Simulation summary

A surface Ta atom (bonded to 5 N, and to Cl of the adsorbate; 0.5 Å below the adsorbate-free surface's top heavy atom) beside reacted SiMe3Cl (split into C3H9Si (on Ta) and Cl (on Ta)) on TaN(100) (cubic, clean, distorted) (adsorbed at a surface density of 0.65 × 10¹⁴ per cm²) was studied in r2SCAN+rVV10 (remark: the thin slab distorts; the surface is metastable, as it has a lower form; other products may be lower), where its shortest bond length Ta-N equals 2.19 Å, its longest bond length Ta-N equals 2.35 Å and its bond length Ta-Cl (to the adsorbate) equals 2.40 Å.